[r2SCAN+rVV10] KBr(110) [Fm-3m] grown on Na5NpO6(010) [C2/m]: work of separation = 0.387 J/m², minimum atom–atom distance between film and substrate = 2.74 angstrom, interface dipole barrier = 1.03 eV
[r2SCAN+rVV10] NbAs2(001) [C2/m] grown on Ag3PS4(010) [Pmn2_1] (remark: this method failed a lab check: work of separation): work of separation = 1.78 J/m²
[r2SCAN+rVV10] Fm-3m MgO(100) on Pm-3m BaSnO3(100): work of separation = 2.32 J/m², minimum atom–atom distance between film and substrate = 2.12 angstrom, interface dipole barrier = -0.522 eV
[r2SCAN+rVV10] HfZrO4(001) [P-1] [baddeleyite (001)] grown on RuIn3(100) [P4_2/mnm]: work of separation = 0.878 J/m², minimum atom–atom distance between film and substrate = 2.20 angstrom, interface dipole barrier = -0.0911 eV